With r2SCAN, we obtain for a dilute P dopant in rock-salt TiN [#225] a heat of solution of P on Ti's site of 3.49 eV, a heat of solution of P on Ti's site at saturation of 3.49 eV, a change of volume by one atom of P on Ti's site of -1.9 Å³ and a binding energy of P on Ti's site with a vacancy of 0.63 eV.